| crystal | symmetry | method | remark | ΔH_mix relative to AlBNP (P3m1) and GaBNP (P3m1) [meV/atom] |
|---|---|---|---|---|
| AlGa2B3N3P3 | P31m | r²SCAN | doubtful: it includes the strain energy of another functional's geometry | -1.075 |